compound, space group, system, method, remark, result
low-density amorphous InGaZnO4 (4.75 g/cm³), -, "In atom (neighbours O at 2.13, 2.14, 2.14, 2.23 and 2.29 Å; H at 1.90 Å; nearest metal Zn at 2.99 Å; 1.9 Å from the defect) at interstitial H (charge -1; as H on metal; nearest metals In at 1.9 Å, In at 1.9 Å, Ga at 3.2 Å, Ga at 3.2 Å and Zn at 3.3 Å)", r2SCAN ΔSCF, "not checked against measurements; a learned potential made the glass; usually not the lowest form at this charge; includes a lasting rearrangement of the glass; without the cell's charged background, about 0.2 eV higher per unit of positive charge", indium 3d core-level binding energy minus its mean value in the film without defects -0.28 eV
a (001) superlattice of perovskite SrTiO3 and BaTiO3, -, "1 and 3 cation planes in turn, stress-free, space group Cm, pseudocubic axes a ≤ b", r2SCAN+rVV10, not checked against measurements; omits the quantum motion that keeps real SrTiO3 non-polar, mean polar off-centring of titanium along the a axis 0.090 Å; mean polar displacement Δ_Ti along b 0.090 Å; average polar displacement of Ti along c 0.100 Å
the gas-phase reaction Al(C2H5)2Cp → Al(C2H5)Cp + C2H5, -, -, a collision-limit estimate on ωB97M(2)//PBE0-D3(BJ) with Lindemann falloff, not checked against measurements, "upper bound on the rate constant as log10(k/s⁻¹), 300 °C, 100 Pa N2 -7.8"
"loss of one H atom from adsorbed Si2H6 to the Rh(111) surface, leaving SiH3SiH2* and H*, at a silicon precoverage of 9.9 atoms per nm²", -, in-plane cell area 1.01 nm², harmonic transition-state theory on r2SCAN+rVV10//rev-vdW-DF2, the same calculation in rev-vdW-DF2 missed its lab check on clean surfaces' barriers; the slab's lower magnetic state isn't used, "log10(kf/s⁻¹) at 200 °C 10.8; log10(kf/s⁻¹) at 300 °C 11.0; log10(kf/s⁻¹) at 400 °C 11.1; log10 of the reverse rate coefficient in s⁻¹ per surface site at 300 °C, for unit coverages of the reacting species -0.4; log10 of the reactive sticking probability at 300 °C -0.9"
V_Ga–O_N complex at the 180° (10-10) domain wall in wurtzite GaN, -, "zigzag IDB*, defect charge -2 e, positions (0.333, 0.667, 0) and (0.333, 0.667, -0.5) in fractions of the non-polar parent unit cell, 1 defect/99 Å² of domain wall, wall constrained to stay flat while moving", LDA on r2SCAN+rVV10 geometries, not checked against measurements, clean-wall barrier for an equal wall area 3.459 eV
"O solute occupying an interstitial site at a Σ75 (3 -4 0)/(2 -11 10) asymmetric boundary in bcc W, θ = 52.2°", -, "MLIP stability rank 61/117 (rank 1 most stable), solute coverage 0.66 atoms/nm²", RPBE, not checked against measurements, energy of segregation from the most favorable bulk W site (negative for exothermic segregation) -1.29 eV
the reaction CH2NCH2* → CH2NCH* + H* on Cu(111), -, -, r2SCAN+rVV10//rev-vdW-DF2, the same calculation in rev-vdW-DF2 missed its lab check, "ETS − EIS, with the adsorbed reactant as initial state 1.32 eV"
clean (110) surface of In0.5Ga0.5As, -, "recoil ejection of As from the surface, kick along the outward normal to the As atom, which has 2 As-In and 1 As-Ga bonds to the surface and is outermost, 1.46 nm² cell at 0 K", PBEsol on r2SCAN geometries, not checked against measurements, neutral As removal energy at frozen geometry 5.47 eV
"substrate-free Hf0.5Zr0.5O2 film with a thickness of 2 cation layers, cut parallel to the (010) plane of the polar Pca21 crystal", -, "both faces modified, each with 2 × (2 F replacing one O) per 27 Å² cell, Hf and Zr occupying alternate planes, polar along c", LDA on r2SCAN+rVV10 geometries, not checked against measurements, E_rel of the parent crystal (reference: bulk monoclinic P21/c) 43.3 meV per cation
hexagonal Ru, No. 194, Cr substitutional, RPBE + defect scattering theory, it's magnetic in only some functionals, "Δρ0,avg/c in the dilute limit 0.961 μΩ cm per at.%"
B-Ta2O5, No. 15, vanadium atom occupying a Ta lattice site, r²SCAN, this charge state isn't settled, Bader charge of the V atom in charge state +2 2.34 e
non-crystalline In–Ga–Zn oxide with [In]:[Ga]:[Zn] = 1:1:2, -, "O atom (bonded to 1 Ga and 2 Zn; 3.69 Å from the defect) at interstitial H (charge +1; as a hydroxyl; nearest metals Ga at 2.5 Å, Zn at 2.6 Å, Zn at 2.6 Å, Ga at 2.7 Å and In at 2.7 Å)", r²SCAN, "not checked against measurements; a learned potential made the glass; without the cell's charged background, about 0.2 eV higher per unit of positive charge; with the core hole its sign may differ", initial-state ΔBE(O 1s) vs. the O mean in the defect-free film -0.33 eV; defect-induced initial-state shift in the O 1s binding energy of the same atom 0.26 eV
bare β-Si3N4(0001), -, "band of the symmetric Si-N stretch of N bonded to Hf and two Si (mixed with the skeletal bend at Si bonded to Cl, Hf and three N; one mode per cell) at the reacting site after the step HfCl4 → HfCl3* + Cl*, 1.5 nm² cell", HSE06-D3(BJ), "not checked against measurements; the product may have lower forms; less sure, as it couples to atoms that were held", out-of-plane IR intensity per cell 130 km/mol
non-crystalline In–Ga–Zn oxide with [In]:[Ga]:[Zn] = 1:3:6, -, "Zn atom (bonded to 4 O; 3.94 Å from the defect) at an O vacancy (charge 0; the missing O was bonded to 2 Ga and 1 Zn; nearest metals Ga at 1.3 Å, Ga at 1.3 Å, Zn at 3.0 Å, Zn at 3.0 Å and Zn at 3.5 Å)", r²SCAN, not checked against measurements; a learned potential made the glass; includes a lasting rearrangement of the glass; with the core hole its sign may differ, initial-state ΔBE(Zn 1s) vs. the Zn mean in the defect-free film -0.01 eV; defect-induced initial-state shift in the Zn 1s binding energy of the same atom 0.08 eV
SiHCl3* on Si-terminated PtSi(011) (setting with b < a < c), -, -, r2SCAN+rVV10//rev-vdW-DF2, the same calculation in rev-vdW-DF2 missed its lab check on binding energies, adsorption free energy in the harmonic approximation at 200 °C and 10 Pa 0.77 eV; adsorption free energy in the harmonic approximation at 300 °C and 10 Pa 1.00 eV; adsorption free energy in the harmonic approximation at 400 °C and 10 Pa 1.23 eV
gaseous Si(NEt2), -, name: (diethylamido)silicon, ωB97M-V//ωB97X-D3(BJ), -, cation relaxation energy (E_relaxed − E_neutral geometry) -0.26 eV